pyrite-type FeTe2 (Pa-3), (001) surface, 12.4 Å film by DFT (LDA) -> electron affinity 4.8 eV
AgCuSnTe3 (silver copper tin telluride) (P21/m, no. 11), (010) slab, 4.3 Å film by DFT (r2SCAN) -> electron affinity 4.5 eV
CsK2At3 (P-3m1), (11-20) surface, 10.4 Å film by DFT-PBEsol -> electron affinity 2.2 eV
MgCd2S3 (magnesium cadmium sulfide), (10-10)-cut slab, about 10 Å thick ({211} on the underlying cubic axes) by N12-SX -> electron affinity 4.0 eV
AgBS2 (C2/c), (001) surface, 11.6 Å film by hybrid DFT (HSE06) -> electron affinity 3.5 eV
Cu2TeCl6, sheet by DFT-PBEsol -> electron affinity 4.4 eV
Pb2O3 (P21/c), (001) surface, 7.2 Å film by DFT (LDA) -> electron affinity 5.0 eV
intermetallic CaAuBi (F-43m, no. 216), (110) slab, 4.8 Å film by DFT (r2SCAN) -> electron affinity 3.1 eV
CaMnCl4 (calcium manganese chloride) (P2/m, no. 10), nanosheet, 2 layers by rVV10 -> electron affinity 4.6 eV
In4NP3 (P3m1, no. 156), (11-20) slab, 8.0 Å film by HISS -> electron affinity 4.1 eV
strontium carbonate (Ama2, no. 40), (110) slab, 10.7 Å film by DFT (LDA) -> electron affinity 1.0 eV
InAlO3 (indium aluminum oxide) (R3c, no. 161), (11-20) slab, 5.1 Å film by hybrid DFT (HSE06) -> electron affinity 4.1 eV
double perovskite LiLa2SbO6, (010) slab, 8.6 Å film by HSEsol+SOC -> electron affinity 2.6 eV
HfSSe (C2/m), sheet, 3 layers by HISS -> electron affinity 5.0 eV
Pb3SnS3Se (R3m, no. 160), (11-20) slab, 6.3 Å film by DFT-PBEsol (remark: doubtful: the cell's symmetry or starting geometry may have kept it from a lower structure) -> electron affinity 3.9 eV
Rb2K2BeAs2 (rubidium potassium beryllium arsenide) (R-3m, no. 166), (11-20) slab, 5.7 Å film by DFT-PBEsol -> electron affinity 1.4 eV
ordered Cd0.4Zn0.6Se (I-4m2, no. 119), (100) slab, 4.1 Å film by r2SCAN+D3(BJ)-ATM -> electron affinity 3.5 eV
Sr6S5Se (C2/m), (010) surface, 12.7 Å film by DFT-PBEsol -> electron affinity 2.0 eV
MgVI4 (P2/m), sheet, 1 layer by r2SCAN+D3(BJ) -> electron affinity 3.1 eV
In4GaAs4Sb (Imm2, no. 44), (010) slab, 8.6 Å film by DFT (r2SCAN) -> electron affinity 4.0 eV
ordered HgSe0.4Te0.6 (I-4m2, no. 119), (100) slab, 9.0 Å film by PBEsol+D3(BJ) -> electron affinity 4.2 eV
Mg2Cd3S3Se2 (Imm2, no. 44), (100) slab, 8.3 Å film by HISS -> electron affinity 3.6 eV
Tl2RuCl2Br4 (C2/m, no. 12), (110) slab, 17.0 Å film by hybrid DFT (HSE06) (remark: doubtful: this k-mesh is coarse for a metal) -> electron affinity 5.6 eV
CaMgSb (I4/mmm), (100) surface, 4.4 Å film by DFT-PBEsol -> electron affinity 3.3 eV
GeBiTe3 (P-31m, no. 162), nanosheet, 3 layers by DFT (LDA) -> electron affinity 4.7 eV
ilmenite-type zinc metagermanate (R-3, no. 148), (10-11) slab, 16.5 Å film by r2SCAN+D3(BJ) -> electron affinity 4.8 eV
RbNbS3 (Cmc21), (110) surface, 12.2 Å film by GAM -> electron affinity 4.1 eV
ZrSnTe4 (zirconium tin telluride) (Cmc21, no. 36), nanosheet, 2 layers by DFT (LDA) -> electron affinity 4.3 eV
YScO4 (yttrium scandium oxide) (Cm, no. 8), (010) slab, 7.1 Å film by HISS -> electron affinity 1.1 eV
CuZn2P2O8 (P-1, no. 2), (001) slab, 6.1 Å film by BEEF-vdW -> electron affinity 6.7 eV
Pb4CdS3Se2 (R3m), (11-20) surface, 4.2 Å film by DFT (LDA) -> electron affinity 3.5 eV
ZrSe2Cl2, F substituting for Cl in a sheet, 25% F by v2-sregTM (remark: doubtful) -> electron affinity 4.3 eV